formula, symmetry, functional, mean nearest-neighbour (NN) distance of barium for a coordination number of 5 [Å]
Ba2PbAs2O8, P1, PBEsol, 2.731